r2SCAN with semicore states predicts that an O atom (bonded to 2 In and 2 Ga at 1.85 to 2.44 Å) in amorphous In-Ga oxide (In:Ga = 3:1) (defect-free, quenched sample 8) (remark: such values missed their lab check; a learned potential made the glass) has a ¹⁷O QCC (C_Q) of 2.85 MHz.